First-principles data

Within rev-vdW-DF2, an ordered monolayer of the alkyne C8H6 (R-C≡CH → RCC* + ½ H2, R = phenyl) on bare (100) surface of TiN (1-molecule cell, 3.74 molecules/nm²) (remark: not checked against measurements) is found to have an energy of reaction per attached molecule starting from the unfunctionalised substrate and the gas (negative if downhill) of -0.64 eV, an energy change per unit area on reaction of the gas with the uncoated surface (negative if energy is released) of -2.4 eV/nm² and a work function of the bare surface of 3.20 eV.
A defect pair of a Be-for-Al substitution and a Hf-for-Al substitution in w-aluminium nitride (charge -1, spin 1/2, about C1 symmetry, nucleus: Al with 4 N at 1.87 to 1.90 Å, 3.35 Å from the atom with the most spin) was studied in DD-PBE0 on HSE06 geometries, where its aluminum-27 nuclear quadrupole coupling eQV_zz/h equals 2.51 MHz and its atomic spin population (Voronoi partitioning) equals 0.013 electrons.
a shorted capacitor of wurtzite Al0.67Sc0.33N (0001) between Mo(110) electrodes (8 cation planes thick, ordered alloy with zigzag chains of the rarer cation, bcc Mo strained to fit the film, single domain, with 1/3 F added for each outermost cation at its top interface, polarized away from the top interface) was studied in PBEsol on r2SCAN+rVV10 geometries (remark: not checked against measurements; an interface reacted), where its top-contact Schottky barrier for electrons minus that of the stoichiometric contact equals 0.02 eV.
A defect pair of a Si-for-Ga substitution and a vacancy on the As sublattice in cubic gallium monoarsenide (charge +1, spin 1/2, about Cs symmetry, nucleus: Ga with 4 As at 2.44 to 2.49 Å, 4.04 Å from the atom with the most spin) was studied in PBEsol on HSE06 geometries (remark: this charge is never the stable one), where its atomic spin population (Voronoi partitioning) equals 0.025 electrons.